DFT results

Q: What does transition-state theory on rev-vdW-DF2//r2SCAN+rVV10 (no better than guessing on published processes) give for the initial uptake of (1,3-cyclohexadiene)(p-cymene)ruthenium after the inhibitor acetic acid (100 Pa; a full layer wherever it stays) on bare Ru(0001) vs. methylated a-SiO2 as a SiOCH model (2.8 nm⁻² Si-CH3, 1.4 nm⁻² OH) (precursor at 10 Pa) (remark: this method missed its lab check on sticking probabilities; first steps on ideal surfaces, not a film's selectivity; one patch of a glass that a learned potential made; the limits are for a further step that takes 1 s or no time; the slab may have a lower form; this approach missed its lab check on selectivity; uptake on Ru(0001) is rough; uptake on SiOCH is rough)?
A: The lower limit of log10 of the uptake-rate ratio Ru(0001)/SiOCH at 350 °C is -10.4 and the upper limit of log10 of the uptake rate on Ru(0001) over that on SiOCH at 350 °C is -7.6.